DFT results

the gas-phase dissociative electron attachment e⁻ + ScCl3(CO) → ScCl3⁻ + CO
functional: CCSD(T)//ωB97X-D3(BJ)
remark: not checked against measurements
E_th (thermochemical, 0 K): -1.02 eV

α-cristobalite SiO2(101) surface with 4.9 single silanol groups per nm², O atom (in C2H8NOSi; bonded to H and Si; accepting an H bond from O, donating an H bond to O) of the adsorbed product of the step O-SiH(NMe2)2* + H2O → O-SiH(NMe2)(OH)* + HNMe2 (earlier: SiH(NMe2)3 binds at O-H and loses NMe2 as HNMe2), adsorbate coverage of 0.61 per nm²
functional: PBEsol ΔSCF on r²SCAN+rVV10 geometries
remark: its lab check passed, but had no case like this; the product may have lower forms
O 1s XPS peak position on a binding-energy scale zeroed at the adsorbate-free surface's vacuum level and calibrated with one measured line: 538.34 eV
O 1s BE shift from the substrate signal: 0.40 eV

a stack of MoSe2, WSe2 and MoSe2 (bottom to top) in AbA BcB CbC stacking, sites lettered from the bottom, anions in capitals, strained to a common lattice
functional: optB86b-vdW
remark: not checked against measurements
valence band maximum with respect to the top-surface vacuum level: -5.178 eV
conduction band minimum relative to the top vacuum level: -4.126 eV

beta-silicon nitride in P6_3/m, no. 176, P_Si-O_i, charge -1, atom: P with 1 O at 1.49 Å and 3 N at 1.66 to 1.69 Å, part of the defect
functional: HSE06 ΔSCF on r²SCAN geometries
remark: such values missed their lab check, which had only other elements
P 2p core-level binding energy shift relative to substitutional P on the Si site in charge state +1: -1.77 eV

free-standing 2H-MoS2 ML with Ti at one Mo site and an H atom adsorbed beside it
functional: rev-vdW-DF2
remark: the same atoms are lower as another defect; a lower bound, as the guest's own compounds aren't counted; not checked against measurements
energy to form the neutral defect at the Mo-rich limit, taking Ti from its hcp phase and H from gaseous H2: 0.12 eV
energy to form the neutral defect at the S-rich limit, taking Ti from its hcp phase and H from gaseous H2: -2.56 eV

hcp Ru(0001) / 2 atomic planes of bcc Ta(110) / hcp Ru(0001) junction, lowest layer named first, shared in-plane supercell holding 11:9:11 surface cells, peak strain 0.1%, angle between close-packed rows across the lower interface 5°, across the upper 5°
functional: r²SCAN
remark: an idealized interface
plane-to-plane distance from the lowest tantalum layer to the ruthenium layer directly beneath it: 2.27 Å
closest Ru–Ta contact between the tantalum layer and the ruthenium below it: 2.58 Å

H-containing amorphous SiOCN (11 at.% H, simulated as Si40O40N18C10H14), reaction Si-C + H2 → Si-H + H-C of one molecule with one Si-C bond, at one 1.83 Å bond picked as typical, with the attacked Si bonded to 1 O, 1 N and 2 C, and the leaving C to 4 Si at angles of 105°, 107° and 117° to the bond, in the product
functional: r²SCAN+rVV10
remark: the glass is a bond-switching model
Bader effective charge of the Si being attacked: 2.93 e
Bader charge on the leaving C atom: -2.17 e
net atomic charge of the molecule's attacking H from Bader analysis: -0.66 e
QTAIM charge of the transferred H atom: 0.04 e

4H-silicon carbide, S_C center, at a hexagonal (h) C lattice site, total spin moment 0 μB in the +2 charge state and 1 μB in the +1 charge state
functional: HSE06
remark: such values missed their lab check
E(q = +2, R_eq of q = +1) − E(q = +2, R_eq of q = +2): 0.61 eV
dimensionless Huang–Rhys coupling constant S for the defect relaxing in charge state +2 from its charge +1 geometry: 10
energy of the effective phonon mode at charge +2, 1D configuration coordinate for the +2/+1 transition: 54 meV
energy of the effective phonon mode at charge +1, 1D configuration coordinate for the +2/+1 transition: 40 meV
emission FWHM at 0 K for hole capture in charge state +1: 0.50 eV

Si dangling bond (three C back bonds) near the interface of SiO2 with the polar faces of 4H-SiC, 0.8 Å into the 4H-SiC from interface 1, the Si face, (0001), of 4H-SiC against SiO2, total charge 0, reaction: Si• + HCl → Si-Cl + H
functional: HSE06
remark: one path at one site in one model; the released atom ends up bonded, not free; an end point may not be fully relaxed; not checked against measurements
activation energy of the reverse reaction: 2.42 eV

[Au(C2H5NO2)(OH)(H2O)2]²⁺ complex in water, square planar, singlet, ligand bound by 1 amine N, protonated at carboxyl O; ligand, in any protonation state: glycinate
functional: ωB97M-V/SMD//B3LYP-D4 with 12 explicit outer waters
remark: a structure keeps a stray imaginary mode
net IAO charge on the outer-sphere waters: 0.55 e

wurtzite ZnO in P63mc, F on O's site next to a vacancy of Zn, charge +1, spin 1, about Cs symmetry, nucleus: Zn with 4 O at 1.94 to 2.00 Å, 2.0 Å from the atom with the most spin, mean of 2 alike
functional: HSE06
remark: the isotropic part lacks core polarization
isotropic hyperfine coupling constant of ⁶⁷Zn: -9.36 MHz
⁶⁷Zn anisotropic hyperfine constant b (A∥ = a + 2b): -0.89 MHz

the gas-phase dissociative ionization e⁻ + Ge(OAc)2 → Ge(OAc)⁺ + OAc + 2 e⁻
functional: ωB97M-V//ωB97X-D3(BJ)
remark: not checked against measurements
E_th (thermochemical, 0 K): 10.94 eV